{"formula": "lithium niobate-type zinc metagermanate", "case": "B on the Ge site (B(Ge)), on 1 of 8 sublattice sites", "xc": "r²SCAN", "unit-cell parameter a [Å]": 4.978, "c-axis lattice parameter [Å]": 13.36, "mean dopant–neighbour distance over the 6 closest atoms [Å]": 2.121, "ΔV/V (per-atom volumes) [%]": 0.798}
{"formula": "RuAl2", "sg": "I4/mmm, No. 139", "case": "Ta on the Ru site (Ta(Ru)), on 1 of 9 sublattice sites", "xc": "r²SCAN", "unit-cell parameter a [Å]": 3.148, "c-axis lattice parameter [Å]": 8.509, "mean dopant–neighbour distance over the 14 closest atoms [Å]": 2.836, "ΔV/V (per-atom volumes) [%]": 2.408}
{"formula": "ordered CsCl0.75Br0.25", "sg": "I4/mmm, No. 139", "xc": "GGA-PBEsol", "unit-cell parameter a [Å]": 6.972, "c-axis lattice parameter [Å]": 13.92}
{"formula": "In2GaAs2Sb", "sg": "Pm, No. 6", "case": "Hf on the In site (Hf(In)) (site 1 of 4), 25% Hf substitution", "xc": "r²SCAN", "unit-cell parameter a [Å]": 7.538, "lattice parameter b [Å]": 4.296, "c-axis lattice parameter [Å]": 10.63, "mean dopant–neighbour distance over the 4 closest atoms [Å]": 2.643, "ΔV/V (per-atom volumes) [%]": 0.283}
{"formula": "MnCr2WO8", "sg": "Cmmm, No. 65", "xc": "r²SCAN", "remark": "not the ground state", "unit-cell parameter a [Å]": 6.353, "lattice parameter b [Å]": 6.458, "c-axis lattice parameter [Å]": 5.905}
{"formula": "two-layer pseudowollastonite (calcium metasilicate)", "sg": "C2/c, No. 15", "case": "Ag on the Ca site (Ag(Ca)) (site 2 of 2), on 1 of 6 sublattice sites", "xc": "HSE", "unit-cell parameter a [Å]": 11.89, "lattice parameter b [Å]": 6.797, "c-axis lattice parameter [Å]": 10.65, "mean dopant–neighbour distance over the 8 closest atoms [Å]": 2.544, "ΔV/V (per-atom volumes) [%]": -0.363}
{"formula": "PtNiCu6", "sg": "C2/m, No. 12", "xc": "r²SCAN", "unit-cell parameter a [Å]": 7.980, "lattice parameter b [Å]": 3.649, "c-axis lattice parameter [Å]": 7.314, "D_calc [g/cm^3]": 11.12, "mean nearest-neighbour distance [Å]": 2.485, "lattice parameter β (conventional cell) [degrees]": 117.1}
{"formula": "Hg3Zn4S7", "sg": "I-4m2, No. 119", "case": "Cl on the S site (Cl(S)) (site 2 of 4), on 1 of 14 sublattice sites", "xc": "r²SCAN", "unit-cell parameter a [Å]": 3.950, "c-axis lattice parameter [Å]": 40.69, "mean dopant–neighbour distance over the 4 closest atoms [Å]": 2.735, "ΔV/V (per-atom volumes) [%]": 2.557}